Calculated properties

Compound, Symmetry, System, Theory, Remark, Formation energy [eV]
CaAg3Ga2, P6/mmm, "neutral Ga-site vacancy (V_Ga), 36-atom simulation cell, with respect to the elemental phases", N12, doubtful: it includes the strain energy of another functional's geometry, 1.13
In4Al2P3As3, Pmm2, "neutral antisite As on the In sublattice (As_In) (site 3 of 4), 24-atom simulation cell, with respect to the elemental phases", HSE06, doubtful: it includes the strain energy of another functional's geometry, 2.14
YRhAl5, P4/mmm, "neutral antisite Al on the Y sublattice (Al_Y), 56-atom simulation cell, with respect to the elemental phases", LDA, doubtful: it includes the strain energy of another functional's geometry, 3.39
Sb2STe2, -, "neutral S-site vacancy (V_S) (3-fold site) in a sheet, 40-atom simulation cell, with respect to the elemental phases", PBEsol, -, 1.22
Pd7Au6Sn3, P4/mmm, "neutral Sn-site vacancy (V_Sn) (next to 4 Au and 8 Pd), 32-atom simulation cell, with respect to the elemental phases", HSE06, doubtful: it includes the strain energy of another functional's geometry, 2.13
BaPtZn, P63/mmc, "neutral Pt vacancy, 24-atom cell, from the pure elements", HSE06, doubtful: it includes the strain energy of another functional's geometry, 2.04
Ti3Ge, Pm-3n, "neutral Ge-site vacancy (V_Ge), supercell size: 32 atoms, chemical potential limit: Ge-rich", r2SCAN+SOC, -, 4.52
Ca3Cu3Zn8, C2/m, "neutral Cu-site vacancy (V_Cu) (4-fold site), 28-atom simulation cell, with respect to the elemental phases", SevenNet-0 (machine-learned potential), -, 0.44
AgCu4F8, C2/m, "neutral Ag-on-Cu antisite (site 1 of 2), 26-atom cell, from the pure elements", SevenNet-0 (machine-learned potential), -, 0.59
SrYCuS3, Cmcm, "neutral Cu-site vacancy (V_Cu), 36-atom simulation cell, with respect to the elemental phases", vdW-DF-cx, doubtful: it includes the strain energy of another functional's geometry, 1.19
Zr4Co7Ge6, Im-3m, "neutral Ge-site vacancy (V_Ge), 34-atom simulation cell, with respect to the elemental phases", GAM, doubtful: it includes the strain energy of another functional's geometry, 4.30
Mn2Cl2BrI, Cm, "neutral Mn interstitial, 24-atom cell, from the pure elements", r2SCAN+rVV10, -, 2.72
Ga2Al3As4Sb, Imm2, "neutral Al vacancy (site 3 of 3), 30-atom cell, from the pure elements", PBEsol, doubtful, 3.86
CaMnAsH, P4/nmm, "neutral Ca-site vacancy (V_Ca), 32-atom simulation cell, with respect to the elemental phases", MACE-MPA-0 (machine-learned potential), -, 3.46
Sb4Se3, R-3m, "neutral H interstitial (H_i), supercell size: 28 atoms, chemical potential limit: Se-rich", r2SCAN+D3(BJ), -, 0.84
Fe7Pt3Ni2, P2/m, "neutral O interstitial (O_i), 24-atom simulation cell, with respect to the elemental phases", r2SCAN, -, -1.94
MgTa3Fe8, P3m1, "neutral Ta-site vacancy (V_Ta) (next to 12 Fe, 3 Mg and 1 Ta), 36-atom simulation cell, with respect to the elemental phases", PET-OMat-S (machine-learned potential), -, 3.18
YTaCo4B4, P4/mmm, "neutral B-site vacancy (V_B) (4-fold site), 40-atom simulation cell, with respect to the elemental phases", MACE-MPA-0 (machine-learned potential), -, 1.97
ordered In0.25Ga0.75As, Pm, "neutral antisite As on the In sublattice (As_In), 32-atom simulation cell, with respect to the elemental phases", LDA, doubtful: it includes the strain energy of another functional's geometry, 1.57
Zr5NbCN5, P4/mmm, "neutral N-site vacancy (V_N) (next to 1 Nb and 5 Zr), 48-atom simulation cell, with respect to the elemental phases", HSE06, doubtful: it includes the strain energy of another functional's geometry, 3.10
Nb6MnRh, Pm-3, "neutral Rh-on-Nb antisite, 32-atom cell, from the pure elements", OFR2, doubtful: it includes the strain energy of another functional's geometry, -0.65
Mg2CdHgTe4, I-4, "neutral Mg interstitial, 32-atom cell, from the pure elements", r2SCAN, -, -0.47
Sn3PtS4Se4, P3m1, "neutral Pt-site vacancy (V_Pt), 48-atom simulation cell, with respect to the elemental phases", rVV10, -, 4.10
Pd5Ag4, I4/mmm, "neutral Pd-site vacancy (V_Pd) (next to 6 Ag and 6 Pd), supercell size: 27 atoms, chemical potential limit: Ag-rich", r2SCAN, -, 1.10